tetragonal Cr5Rh (110) surface (P4/mmm, tetragonal), film thickness 8.0 Å
functional: r2SCAN meta-GGA
remark: doubtful
surface formation energy: 3.6 J/m2

hexagonal La2PdCuGe2 (11-20) surface (P-6m2, hexagonal), film thickness 6.4 Å
functional: DFT-LDA
remark: doubtful: it includes the strain energy of another functional's geometry
surface formation energy: 1.4 J/m2

tetragonal YScRuAg (110) surface (P4mm, tetragonal), film thickness 9.3 Å
functional: optB88-vdW
remark: doubtful: it includes the strain energy of another functional's geometry
surface formation energy: 1.5 J/m2

tetragonal Fr2PtH2 (100) surface (I4/mmm, tetragonal), film thickness 4.4 Å
functional: DFT (PBEsol)
surface formation energy: 0.3 J/m2

orthorhombic YTaN2O (001) surface (Pnma, orthorhombic), film thickness 11.0 Å
functional: HSE06 hybrid DFT
surface formation energy: 1.7 J/m2

tetragonal CdHg4Te5 (100) surface (I-4m2, tetragonal), film thickness 9.2 Å
functional: r2SCAN meta-GGA
surface formation energy: 0.2 J/m2

rhombohedral KNCO (11-20) surface (R3m, rhombohedral), film thickness 8.3 Å
functional: DFT (PBEsol)
surface formation energy: 0.2 J/m2

monoclinic MgPb2SnSe4 (010) surface (C2/m, monoclinic), film thickness 10.4 Å
functional: PET-MAD-S 1.6 (machine-learned potential)
surface formation energy: 0.4 J/m2

hexagonal Al3AsSb2 (10-10) surface (P63mc, hexagonal), film thickness 7.3 Å
functional: DFT (PBEsol)
surface formation energy: 0.5 J/m2

Al5Si (P-62m), (10-10) surface, 8.4 Å film
functional: r2SCAN+rVV10
remark: doubtful: it includes the strain energy of another functional's geometry
surface formation energy: 1.2 J/m2

Pb4SnSTe4 (Cm), (010) surface, 6.9 Å film
functional: r2SCAN meta-GGA
remark: doubtful: it includes the strain energy of another functional's geometry
surface formation energy: 0.4 J/m2

PdIn2 (Fm-3m), (111) surface, 18.3 Å film
functional: HSE06 hybrid DFT
remark: doubtful: it includes the strain energy of another functional's geometry
surface formation energy: 0.8 J/m2

monoclinic Ca2Ge3O8 (110) surface (C2/m, monoclinic), film thickness 15.4 Å
functional: HISS
remark: doubtful: it includes the strain energy of another functional's geometry
surface formation energy: 0.9 J/m2

Zr6FeCo5 (Cmmm), (010) surface, 20.0 Å film
functional: HISS
remark: doubtful: it includes the strain energy of another functional's geometry
surface formation energy: 2.2 J/m2

cubic MoFe2Al (110) surface (Fm-3m, cubic), film thickness 6.1 Å
functional: EAM (force field)
remark: not the ground state
surface formation energy: 1.6 J/m2

monoclinic BeP2 (001) surface (C2/c, monoclinic), film thickness 3.7 Å
functional: WC
remark: doubtful: it includes the strain energy of another functional's geometry
surface formation energy: 1.4 J/m2

MgIrZn2 (I-4m2), (100) surface, 5.6 Å film
functional: PET-MAD-S 1.6 (machine-learned potential)
surface formation energy: 1.5 J/m2

tetragonal TiVAs (101) surface (P4/nmm, tetragonal), film thickness 9.5 Å
functional: HSE06 hybrid DFT
remark: doubtful: it includes the strain energy of another functional's geometry
surface formation energy: 2.5 J/m2

monoclinic TiMo8 (100) surface (C2/m, monoclinic), film thickness 12.0 Å
functional: DFT-LDA
remark: doubtful: it includes the strain energy of another functional's geometry
surface formation energy: 3.6 J/m2

rhombohedral NiAgAl3 (11-20) surface (R3m, rhombohedral), film thickness 8.5 Å
functional: EAM (force field)
surface formation energy: 1.1 J/m2

orthorhombic V2RhPt3 (110) surface (Pmm2, orthorhombic), film thickness 8.7 Å
functional: r2SCAN meta-GGA
surface formation energy: 2.2 J/m2

orthorhombic VW2GeSi5 (010) surface (Fmm2, orthorhombic), film thickness 20.4 Å
functional: PET-MAD-S 1.6 (machine-learned potential)
surface formation energy: 2.4 J/m2

tetragonal MgIn2Se4 (101) surface (I-42m, tetragonal), film thickness 5.2 Å
functional: DFT (PBEsol)
surface formation energy: 0.3 J/m2

tetragonal Cd2SnSiAs4 (100) surface (I-4, tetragonal), film thickness 6.0 Å
functional: r2SCAN meta-GGA
surface formation energy: 0.6 J/m2